| formula | system | functional | remark | reaction energy for chemisorption from the gas, with reaction at the surface (negative = exothermic) [eV] |
|---|---|---|---|---|
| AlMe2Cl adsorbed on Pt(111), with a quarter layer of O in fcc hollows (2×2) | coverage 0.94 per nm², reacted: split into AlCH3Cl (on O and Pt) and CH3 (on O), 1 Al-C bond opened | r2SCAN+rVV10 | not checked against measurements; counts from the monomer, though the vapour can be largely dimers; other products may be lower | -3.55 |